Computed values

bare α-Al2O3(0001), surface Al atom (bonded to 3 O, and to O of the adsorbate; 0.3 Å above the adsorbate-free surface's top heavy atom) beside intact adsorbed MoOCl4, coverage 0.73 per nm² by r²SCAN ΔSCF on r²SCAN+rVV10 geometries (remark: its lab check passed, but had no case like this; partly dissociated, with a bond stretched by over 18%; a bond of the surface opens) => E<sub>B</sub>(Al 2p3/2) − E<sub>B</sub>(substrate Al 2p3/2) 0.12 eV, initial-state contribution to the Al 2p3/2 core-level shift relative to the substrate peak -0.14 eV, Al 2p3/2 core-level shift from the substrate line (final-state part only) 0.26 eV
clean (110) surface of NiAl, surface Al atom (bonded to 6 Ni and 3 Al, and to Cl of the adsorbate; 0.1 Å above the adsorbate-free surface's top heavy atom; one of 4 alike) beside intact adsorbed SnCl4, coverage 1.08 per nm² by r²SCAN ΔSCF on r²SCAN+rVV10 geometries (remark: its lab check passed, but had no case like this; partly dissociated, with a bond stretched by over 18%; at best metastable, as a reacted form is lower) => E<sub>B</sub>(Al 2p3/2) − E<sub>B</sub>(substrate Al 2p3/2) 0.33 eV, initial-state contribution to the Al 2p3/2 core-level shift relative to the substrate peak 0.41 eV, Al 2p3/2 core-level shift from the substrate line (final-state part only) -0.08 eV